First-principles data

Crystal; Space group; System; Theory; Result
BiAsO4; I41/a, tetragonal; temperature: 900, bands: hse06, carriers: electrons, doping: 19; AMSET without the carriers' screening of phonons (r²SCAN's bands fitted to HSE06's, with spin-orbit coupling); "n-type carrier mobility at 900 K computed with AMSET 2 cm² V⁻¹ s⁻¹; AMSET electron mobility along the second-best axis at 900 K 2 cm² V⁻¹ s⁻¹; fraction of electron scattering due to polar phonons in the pure crystal at 900 K 95 %; intrinsic electron–polar-phonon scattering rate at 900 K 769.7 per ps; electron mobility at n = 10¹⁹ cm⁻³ and 900 K (AMSET) 2 cm² V⁻¹ s⁻¹; electrical conductivity at an electron concentration of 10¹⁹ cm⁻³ and 900 K (AMSET) 3 S/cm"
Au3Ge5P6; I-43m, cubic; temperature: 900, bands: hse06, carriers: electrons, doping: 19; AMSET without the carriers' screening of phonons (r²SCAN's bands fitted to HSE06's, with spin-orbit coupling); "n-type carrier mobility at 900 K computed with AMSET 288 cm² V⁻¹ s⁻¹; AMSET electron mobility along the second-best axis at 900 K 288 cm² V⁻¹ s⁻¹; fraction of electron scattering due to polar phonons in the pure crystal at 900 K 93 %; intrinsic electron–polar-phonon scattering rate at 900 K 20.4 per ps; electron mobility at n = 10¹⁹ cm⁻³ and 900 K (AMSET) 222 cm² V⁻¹ s⁻¹; electrical conductivity at an electron concentration of 10¹⁹ cm⁻³ and 900 K (AMSET) 361 S/cm"
Zr10Rh9CuSn2Bi8; P-4, tetragonal; temperature: 900, bands: hse06, carriers: electrons, doping: 19; AMSET without the carriers' screening of phonons (r²SCAN's bands fitted to HSE06's, with spin-orbit coupling); "n-type carrier mobility at 900 K computed with AMSET 9 cm² V⁻¹ s⁻¹; AMSET electron mobility along the second-best axis at 900 K 3 cm² V⁻¹ s⁻¹; fraction of electron scattering due to polar phonons in the pure crystal at 900 K 97 %; intrinsic electron–polar-phonon scattering rate at 900 K 106.3 per ps; electron mobility at n = 10¹⁹ cm⁻³ and 900 K (AMSET) 9 cm² V⁻¹ s⁻¹; electrical conductivity at an electron concentration of 10¹⁹ cm⁻³ and 900 K (AMSET) 14 S/cm"
silver palladium oxide Ag2PdO3; Cm, monoclinic; temperature: 900, bands: hse06, carriers: electrons, doping: 19; AMSET without the carriers' screening of phonons (r²SCAN's bands fitted to HSE06's, with spin-orbit coupling); "n-type carrier mobility at 900 K computed with AMSET 25 cm² V⁻¹ s⁻¹; AMSET electron mobility along the second-best axis at 900 K 30 cm² V⁻¹ s⁻¹; fraction of electron scattering due to polar phonons in the pure crystal at 900 K 79 %; intrinsic electron–polar-phonon scattering rate at 900 K 65.2 per ps; electron mobility at n = 10¹⁹ cm⁻³ and 900 K (AMSET) 22 cm² V⁻¹ s⁻¹; electrical conductivity at an electron concentration of 10¹⁹ cm⁻³ and 900 K (AMSET) 35 S/cm"
SbS2; C2/m, monoclinic; -; AMSET without the carriers' screening of phonons (r²SCAN's bands fitted to HSE06's, with spin-orbit coupling); "n-type carrier mobility at 900 K computed with AMSET 7 cm² V⁻¹ s⁻¹; peak n-type thermoelectric power factor S²σ at 900 K from AMSET 6.5 μW/(cm K²); n-type Seebeck coefficient S (10¹⁹ cm⁻³, 900 K, AMSET) -435 μV/K; peak dimensionless figure of merit for electron carriers at 900 K with an assumed phonon thermal conductivity κph 0.48; AMSET electron mobility along the second-best axis at 900 K 5 cm² V⁻¹ s⁻¹; intrinsic electron–polar-phonon scattering rate at 900 K 383.2 per ps"